DFT results

Si(111), with one H on each top Si atom, etch step (*Si)3SiF + HF(g) + NH3(g) → (*Si)2SiF2 + *SiH + NH3(g) (HF breaking the Si-Si back bond, with NH3 as the proton's relay), 1.15 nm² cell by r2SCAN+rVV10 (remark: the saddle covers only a later part of the step) => Si-F distance at the transition state (a bond that the reaction forms) 1.67 Å, N-H distance at the transition state (a bond that the reaction forms) 1.02 Å, Si-H distance at the transition state (a bond that the reaction forms) 1.83 Å, F-H distance at the transition state (a bond that the reaction breaks) 2.64 Å, N-H distance at the transition state (a bond that the reaction breaks) 1.50 Å, Si-Si distance at the transition state (a bond that the reaction breaks) 2.70 Å
amorphous SiO<sub>2</sub> with a surface concentration of 1.4 free –OH sites/nm², etch step (*O)2SiF2 + HF(g) + HF(g) → (*O)SiF3 + *OH + HF(g) (HF breaking the Si-O back bond, with a second HF as the proton's relay; once the site has reacted with 1 HF), reacting Si: initial d(Si-F) = 1.58, 1.58 Å, d(Si-O) = 1.59, 1.60 Å, 1.60 Å bond broken, 1.45 nm² supercell by r2SCAN+rVV10 (remark: one patch of a glass that a learned potential made; one site of one small amorphous model; the surface is metastable, as it has a lower form) => Si-F distance at the transition state (a bond that the reaction forms) 1.89 Å, F-H distance at the transition state (a bond that the reaction forms) 1.15 Å, O-H distance at the transition state (a bond that the reaction forms) 1.23 Å, F-H distance at the transition state (a bond that the reaction breaks, shorter of two) 1.12 Å, F-H distance at the transition state (a bond that the reaction breaks, longer of two) 1.14 Å, Si-O distance at the transition state (a bond that the reaction breaks) 1.71 Å